* 3C-SiC, substitutional Au impurity at the Si site (Au_Si), net spin 1 μB at charge +2 and 2 μB at charge +1: HSE06 mass-weighted lattice relaxation ΔQ between the +2 and +1 charge states 0.71 amu^½ Å, peak atomic displacement for the +2/+1 charge-state pair 0.05 Å
* alpha-quartz SiO2 [P3221], Zr on Si's site next to a vacancy of O, net spin 1 μB at charge +1 and 0 μB at charge 0: r²SCAN (remark: one charge is never the lowest (negative U)) mass-weighted lattice relaxation ΔQ between the +1 and 0 charge states 2.35 amu^½ Å, peak atomic displacement for the +1/0 charge-state pair 0.30 Å
* GaN, P–F defect pair (P_N–F_i), net spin 0 μB at charge +3 and 1 μB at charge +2, in a metastable form at charge +2: r²SCAN (remark: it has rearranged away from the named sites; one charge is never the lowest (negative U)) mass-weighted lattice relaxation ΔQ between the +3 and +2 charge states 4.15 amu^½ Å, peak atomic displacement for the +3/+2 charge-state pair 0.30 Å
* α-Al2O3, F–vacancy defect pair (F_O–Va_O), net spin 0 μB at charge -1 and 1 μB at charge -2: r²SCAN (remark: the same atoms are lower as another defect) mass-weighted lattice relaxation ΔQ between the -1 and -2 charge states 1.86 amu^½ Å, peak atomic displacement for the -1/-2 charge-state pair 0.21 Å
* HfSiO4 [I4_1/amd], substitutional Ti impurity at the Hf site (Ti_Hf), net spin 1 μB at charge -1 and 2 μB at charge -2: DD-r²SCAN mass-weighted lattice relaxation ΔQ between the -1 and -2 charge states 2.20 amu^½ Å, peak atomic displacement for the -1/-2 charge-state pair 0.27 Å
* rutile SnO2 [P42/mnm], Cd on Sn's site, net spin 2 μB at charge 0 and 1 μB at charge -1: HISS mass-weighted lattice relaxation ΔQ between the 0 and -1 charge states 6.64 amu^½ Å, peak atomic displacement for the 0/-1 charge-state pair 0.42 Å
* GaAs, S–H defect pair (S_As–H_i), net spin 0 μB at charge +2 and 1 μB at charge +1, in a metastable form at charge +2: DD-r²SCAN (remark: one charge is never the lowest (negative U); the pair isn't bound at some charges) mass-weighted lattice relaxation ΔQ between the +2 and +1 charge states 3.49 amu^½ Å, peak atomic displacement for the +2/+1 charge-state pair 0.34 Å
* interstitial H near the interface of Si2N2O on Si(001), 5.6 Å into the Si from interface 1, bonded to 2 Si at charge +1, bonded to 1 Si at charge -1: HSE06 (remark: one site in one model; its depth differs with its charge; this method missed its lab check; includes rebonding) 1D configuration coordinate offset ΔQ, charge states +1/-1 4.8 amu^½ Å
* HfZrO4 [Pc], Sr on Hf's site, net spin 2 μB at charge +2 and 1 μB at charge +1: DD-r²SCAN (remark: the same atoms are lower as another defect) mass-weighted lattice relaxation ΔQ between the +2 and +1 charge states 3.48 amu^½ Å, peak atomic displacement for the +2/+1 charge-state pair 0.31 Å
* O interstitial near the SiO2/Si(001) interface (model 3), 2.4 Å into the amorphous SiO2 from interface 1, bonded to 2 Si at charge 0, bonded to 2 Si at charge -2: HSE06 (remark: one site in one model; the defect moves or rebonds away from this site; its depth differs with its charge; this method missed its lab check; includes rebonding) 1D configuration coordinate offset ΔQ, charge states 0/-1 13.3 amu^½ Å
* BN [F-43m], substitutional C impurity at the N site (C_N), net spin 1 μB at charge 0 and 0 μB at charge -1: r²SCAN mass-weighted lattice relaxation ΔQ between the 0 and -1 charge states 0.49 amu^½ Å, peak atomic displacement for the 0/-1 charge-state pair 0.08 Å
* monoclinic ZrO2, substitutional Tc impurity at the Zr site (Tc_Zr), net spin 1 μB at charge -2 and 2 μB at charge -3: r²SCAN (remark: the spin is unsure; one charge is never the lowest (negative U); one charge would lose its carrier to a band) mass-weighted lattice relaxation ΔQ between the -2 and -3 charge states 9.04 amu^½ Å, peak atomic displacement for the -2/-3 charge-state pair 0.85 Å
* zinc-blende ZnS, substitutional P impurity at the S site (P_S), net spin 1 μB at charge +2 and 0 μB at charge +1: DD-r²SCAN (remark: one charge is never the lowest (negative U)) mass-weighted lattice relaxation ΔQ between the +2 and +1 charge states 4.64 amu^½ Å, peak atomic displacement for the +2/+1 charge-state pair 0.45 Å
* interstitial O near the Al2SiO5/GaN(0001) interface, 1.3 Å into the GaN from interface 2, the N face, (000-1), of GaN against Al2SiO5, bonded to 4 Ga at charge +2, bonded to 3 Ga at charge -2: HSE06 (remark: one site in one model; includes a wider rearrangement of the stack; the defect moves or rebonds away from this site; its depth differs with its charge; this method missed its lab check; includes rebonding) 1D configuration coordinate offset ΔQ, charge states +2/0 17.7 amu^½ Å
* Ge, Ga–In defect pair (Ga_Ge–In_Ge), net spin 0 μB at charge 0 and 1 μB at charge -1: HSE06 (remark: the pair isn't bound at some charges) mass-weighted lattice relaxation ΔQ between the 0 and -1 charge states 2.18 amu^½ Å, peak atomic displacement for the 0/-1 charge-state pair 0.12 Å
* AlN, substitutional W impurity at the Al site (W_Al), net spin 0 μB at charge +3 and 1 μB at charge +2: r²SCAN mass-weighted lattice relaxation ΔQ between the +3 and +2 charge states 1.41 amu^½ Å, peak atomic displacement for the +3/+2 charge-state pair 0.08 Å
* monoclinic HfO2 [P21/c], Si on Hf's site next to a vacancy of O, on the O site with 3 Hf neighbours at a mean 2.08 Å, net spin 0 μB at charge +2 and 1 μB at charge +1: r²SCAN (remark: one charge is never the lowest (negative U)) mass-weighted lattice relaxation ΔQ between the +2 and +1 charge states 4.82 amu^½ Å, peak atomic displacement for the +2/+1 charge-state pair 0.41 Å
* β-Ga2O3 [C2/m], S–vacancy defect pair (S_O–Va_Ga), on the Ga site with 4 O neighbours at a mean 1.84 Å and the O site with 3 Ga neighbours at a mean 1.87 Å, net spin 1 μB at charge +2 and 0 μB at charge +1, in a metastable form at charge +1: r²SCAN (remark: it has rearranged away from the named sites; one charge is never the lowest (negative U); the same atoms are lower as another defect) mass-weighted lattice relaxation ΔQ between the +2 and +1 charge states 4.28 amu^½ Å, peak atomic displacement for the +2/+1 charge-state pair 0.33 Å
* C [Fd-3m], Ag on C's site, net spin 1 μB at charge +2 and 2 μB at charge +1: HSE06 (remark: the spin is unsure) mass-weighted lattice relaxation ΔQ between the +2 and +1 charge states 1.20 amu^½ Å, peak atomic displacement for the +2/+1 charge-state pair 0.10 Å
* cubic Y2O3, substitutional Zn impurity at the Y site (Zn_Y), on the Y site with 6 O neighbours at a mean 2.28 Å, net spin 2 μB at charge +1 and 1 μB at charge 0: HSE06 (remark: the same atoms are lower as another defect) mass-weighted lattice relaxation ΔQ between the +1 and 0 charge states 2.76 amu^½ Å, peak atomic displacement for the +1/0 charge-state pair 0.18 Å
* ZnO, O self-interstitial (O_i), net spin 1 μB at charge +1 and 0 μB at charge 0: DD-r²SCAN mass-weighted lattice relaxation ΔQ between the +1 and 0 charge states 2.93 amu^½ Å, peak atomic displacement for the +1/0 charge-state pair 0.22 Å
* rutile TiO2 [P42/mnm], Ta on Ti's site, net spin 0 μB at charge +1 and 1 μB at charge 0: DD-r²SCAN (remark: depends on the cell's size) mass-weighted lattice relaxation ΔQ between the +1 and 0 charge states 1.52 amu^½ Å, peak atomic displacement for the +1/0 charge-state pair 0.08 Å
* InGaZnO4 [P2/m], Ga–W defect pair (Ga_Zn–W_In), with its cations ordered, on the In site with 6 O neighbours at a mean 2.19 Å, net spin 1 μB at charge +3 and 2 μB at charge +2: r²SCAN (remark: the pair isn't bound at some charges) mass-weighted lattice relaxation ΔQ between the +3 and +2 charge states 1.85 amu^½ Å, peak atomic displacement for the +3/+2 charge-state pair 0.13 Å
* Si, Bi–Se defect pair (Bi_Si–Se_Si), net spin 0 μB at charge +1 and 1 μB at charge 0: DD-r²SCAN (remark: it has rearranged away from the named sites) mass-weighted lattice relaxation ΔQ between the +1 and 0 charge states 0.92 amu^½ Å, peak atomic displacement for the +1/0 charge-state pair 0.08 Å
* hexagonal La2O3, substitutional Ni impurity at the La site (Ni_La), net spin 5 μB at charge +2 and 4 μB at charge +1: HSE06 (remark: the same atoms are lower as another defect; the spin is unsure) mass-weighted lattice relaxation ΔQ between the +2 and +1 charge states 5.98 amu^½ Å, peak atomic displacement for the +2/+1 charge-state pair 0.74 Å
* MgO [Fm-3m], Zn on Mg's site, net spin 1 μB at charge +1 and 0 μB at charge 0: HSE06 mass-weighted lattice relaxation ΔQ between the +1 and 0 charge states 1.04 amu^½ Å, peak atomic displacement for the +1/0 charge-state pair 0.09 Å
* zinc-blende GaP [F-43m], Pt on Ga's site, net spin 1 μB at charge -2 and 0 μB at charge -3: HISS mass-weighted lattice relaxation ΔQ between the -2 and -3 charge states 2.38 amu^½ Å, peak atomic displacement for the -2/-3 charge-state pair 0.11 Å
* rutile GeO2 [P42/mnm], Ru on Ge's site, net spin 2 μB at charge 0 and 1 μB at charge -1: r²SCAN mass-weighted lattice relaxation ΔQ between the 0 and -1 charge states 0.77 amu^½ Å, peak atomic displacement for the 0/-1 charge-state pair 0.04 Å